Simulation summary

Sn2NiSc (space group Cmcm) by DFT-r2SCAN -> heat of formation -0.31 eV atom⁻¹
C14H8F16I2N2 (space group P-1) by r2SCAN+rVV10 -> heat of formation -0.84 eV atom⁻¹
Ag5Br4Cl2 (space group C2/m) by r2SCAN+rVV10 -> heat of formation -0.45 eV atom⁻¹
GaMo5Ta6 (space group Immm) by DFT-r2SCAN -> heat of formation -0.20 eV atom⁻¹
RuNaK2F6 (space group P21/c) by DFT-r2SCAN -> heat of formation -2.65 eV atom⁻¹
Zn3AgMg4 (space group R-3m) by DFT-r2SCAN -> heat of formation -0.10 eV atom⁻¹
Zr2ScY (space group Amm2) by DFT-r2SCAN -> heat of formation 0.05 eV atom⁻¹
Ag3Mg5La2 (space group Cmc21) by DFT-r2SCAN -> heat of formation -0.20 eV atom⁻¹
GaNi2Y2 (space group Immm) by DFT-r2SCAN -> heat of formation -0.55 eV atom⁻¹
Sn3Pt2PdLa2Ca (space group Amm2) by DFT-r2SCAN -> heat of formation -1.05 eV atom⁻¹
IrAlYO6 (space group P-31c) by DFT-r2SCAN -> heat of formation -2.33 eV atom⁻¹
ScZr2 (space group P6/mmm) by DFT-r2SCAN -> heat of formation 0.00 eV atom⁻¹